Calculated properties

Mg2Mn2O9Ta2 [P-3c1, #165]
functional: r2SCAN+U
Mg-induced volumetric strain with respect to the empty framework: 16.9 %
average voltage for full Mg extraction: 3.20 V
average Mg binding energy: 6.39 eV/atom
energy above competing phases after complete Mg removal: 199 meV/atom
E_hull after complete Mg extraction: 199 meV/atom